* amorphous InGaZnO4 of low density (4.75 g/cm³), O atom (bonded to 2 In, 1 Ga and 1 Zn; 3.13 Å from the defect) at an O vacancy (charge 0; the missing O was bonded to 3 In; nearest metals In at 1.7 Å, In at 1.9 Å, In at 2.0 Å, Zn at 3.1 Å and Zn at 3.4 Å): r²SCAN (remark: such values missed their lab check; a learned potential made the glass; the sign means little, as η is near 1) quadrupole coupling C_Q of ¹⁷O 1.97 MHz, field-gradient asymmetry η 0.93